First-principles data

PBE0 predicts that YPtP (space group F-43m) has a theoretical smallest direct gap of 0.858 eV.
GGA-PBE gives B₆VZr₂ (space group R3̄m, rhombohedral) an atomic volume of 9.6 A^3/atom.
SevenNet-l3i5 (machine-learned potential) predicts that hcp Mg (space group P63/mmc) has a lowest optical phonon frequency at Γ (imaginary shown as negative) of 109.6 cm⁻¹.
GGA-PBEsol predicts that CNbW (space group Pmn2₁, orthorhombic) has an E_f of -0.38 eV/atom.
GGA-PBEsol predicts that kotulskite (PdTe) (space group P6₃/mmc, hexagonal) ((0001) plane strained biaxially by +0.75%) has a density of states within about 0.2 eV of the Fermi energy of 0.508 states/eV per atom, a Fermi velocity averaged over the Fermi surface of 5.870 10⁵ m/s, a Drude plasma energy ħω_p averaged over directions of 6.045 eV, a free-carrier plasma energy in the ab plane of 5.539 eV, an intraband plasma frequency ω_p (E ∥ c) of 6.947 eV and a mean ρ_0 × λ over crystal directions of 9.329 10⁻¹⁶ Ω m².
Measurements on unstrained CSi (phase not stated) find a band gap of 3.0 eV (298 K). rev-vdW-DF2 gives CSi (space group P6̄m2, hexagonal) ((0001) plane strained biaxially by -0.5%) a theoretical VBM–CBM gap of 1.64 eV.
PET-OMAD-S (machine-learned potential) predicts that BiSe₂Tl (space group R3̄m, rhombohedral) has an elastic stiffness constant C44 of 28.88 GPa, an isotropic Poisson ratio (VRH) of 0.293, a polycrystalline longitudinal elastic wave velocity v_l of 2.795 km s⁻¹, a speed of sound (shear waves, polycrystal) of 1.513 km s⁻¹ and a θ_D from elastic constants of 164.4 K.
Experiment gives unstrained Cu3S4Sb (famatinite, I-42m) a band gap of 0.74 eV (298 K). revPBE gives famatinite Cu₃S₄Sb (+2.25% [110]/[001] shear strain) a theoretical VBM–CBM gap of 0.00 eV.